Calculated properties

Crystal & Space group & System & Method & Magnetic moment per atom [μ_B/atom] \\
\hline
Rb3PdVO4 & Cmcm & - & PBE+U & 0.00 \\
hexagonal Mn$_{6}$ScSi$_{3}$Sn$_{3}$ & P$\bar{6}$m2 & (0001) biaxial strain, ε$_{∥}$ = +2.4%, ε$_{⊥}$ = 0 & PBEsol & 0.91 \\